When GaGe2Sb (I-42d) (at 1.5 GPa) is calculated with r2SCAN, the atomic volume is 25.4 Å³/atom.